Simulation summary

Crystal & Case & Method & Remark & Result \\
\hline
gaseous InCl2I⁺ & doublet, cation of: dichloroiodoindium & ωB97X-D3(BJ) & - & zero point energy (ZPE) 0.076 eV \\
gaseous GeMe3(OPh) & name: trimethyl(phenoxy)germane & ωB97X-D3(BJ) & - & zero point energy (ZPE) 5.618 eV \\
gaseous Ir(acac)(CO)2⁻ & doublet, anion of: (acetylacetonato)dicarbonyliridium & ωB97X-D3(BJ) & - & zero point energy (ZPE) 3.491 eV \\
gaseous SnH3Cl⁻ & doublet, anion of: chlorotrihydridotin & ωB97X-D3(BJ) & - & zero point energy (ZPE) 0.500 eV; lowest normal-mode frequency (harmonic) 180 cm⁻¹; highest ν$_{harm}$ 1810 cm⁻¹ \\
gaseous Mo(EtCp)(CO)⁻ & triplet, anion of: carbonyl(ethylcyclopentadienyl)molybdenum & ωB97X-D3(BJ) & a ground state's spin is unsure & zero point energy (ZPE) 4.008 eV \\
gaseous GaH2F & name: fluorodihydridogallium & ωB97X-D3(BJ) & - & zero point energy (ZPE) 0.416 eV \\
gaseous TiO⁻ & doublet, anion of: titanium monoxide & ωB97X-D3(BJ) & - & zero point energy (ZPE) 0.063 eV; vibrational wavenumber in the harmonic approximation 1017 cm⁻¹ \\
gaseous Ru(C2H4)(CO)⁺ & doublet, cation of: carbonyl(ethylene)ruthenium & ωB97X-D3(BJ) & - & zero point energy (ZPE) 1.718 eV \\